LiC (No. 71), (001)-plane biaxial strain: +2.4%, cell clamped out of plane by CHGNet 0.3.0+D3(BJ) (machine-learned potential) => strain energy 4.910 meV per atom, mean in-plane normal stress in the tension-positive convention 2.760 GPa
AlGa₃InN₅ (No. 8), uniaxially strained by +1% along [100] by SevenNet-l3i5+D3(BJ) (machine-learned potential) => strain energy 1.047 meV per atom, applied uniaxial stress (σ > 0 for tension) 2.788 GPa
hexagonal-diamond germanium, biaxially strained by -3% in the (0001) plane by PET-OMat-S (machine-learned potential) => strain energy 20.68 meV per atom, mean in-plane normal stress in the tension-positive convention -4.859 GPa
Zr₃Te₂S (No. 155), biaxially strained by +1.6% in the (0001) plane by PET-OMat-S (machine-learned potential) => strain energy 5.262 meV per atom, mean in-plane normal stress in the tension-positive convention 2.286 GPa
Ti2IrCo2Al (Amm2), -0.75% biaxial strain in the (100) plane by PET-OMat-S (machine-learned potential) => strain energy 1.092 meV per atom, mean in-plane normal stress in the tension-positive convention -1.739 GPa
AlNiY₂O₆ (No. 148), biaxially strained by +1% in the (0001) plane by SevenNet-0 (machine-learned potential) => strain energy 1.894 meV per atom, mean in-plane normal stress in the tension-positive convention 2.810 GPa
half-Heusler TiPtGe (F-43m), -0.5% biaxial strain in the (111) plane by PET-MAD-S 1.6 (machine-learned potential) => strain energy 0.692 meV per atom, mean in-plane normal stress in the tension-positive convention -1.367 GPa
SnGe (C2/m), +3% biaxial strain in the (010) plane by GFN1-xTB (tight binding) (remark: doubtful: it relaxed to a cell whose proportions differ from the given one's by over 8%) => strain energy 34.50 meV per atom, mean in-plane normal stress in the tension-positive convention 8.569 GPa
GaIn₃P₂As₂ (No. 8), (001)-plane biaxial strain: +4.5%, cell clamped out of plane by PET-OMAD-S (machine-learned potential) => strain energy 41.15 meV per atom, mean in-plane normal stress in the tension-positive convention 5.208 GPa
CuInRb₂Cl₆ (No. 225), biaxially strained by -2.4% in the (001) plane by PET-OMAD-S (machine-learned potential) => strain energy 4.931 meV per atom, mean in-plane normal stress in the tension-positive convention -1.513 GPa
SnGaInO₅ (No. 10), biaxially strained by -1.5% in the (001) plane by PBE => strain energy 4.751 meV per atom, mean in-plane normal stress in the tension-positive convention -3.640 GPa
In6TeSSe4 (Cm), -1.2% biaxial strain in the (001) plane by PBE+D3(BJ) => strain energy 1.485 meV per atom, mean in-plane normal stress in the tension-positive convention -0.765 GPa